DFT-r2SCAN run on Tl₂InN₃O₆ (C2, no. 5) (remark: doubtful: the cell and its end members may not have kept one structure) finished: E_mix (ref. TlNO₂ and InNO₂, both P3121) = -1.581 meV/atom